* a 3-atom Mo cluster on Mo(110), with half a layer of O in threefold hollows (2×1), lowest form found, including any reaction with the surface: r2SCAN+rVV10 (remark: it reacts with the surface, and a lower structure may well be missing) shortest Mo-Mo distance within the cluster 2.66 Å, shortest distance to a surface O atom 1.98 Å, net Bader charge on the cluster 2.08 e, net Hirshfeld spin moment on the cluster 0.0 μB, adhesion energy against the free cluster frozen in this shape (positive if bound) 12.20 eV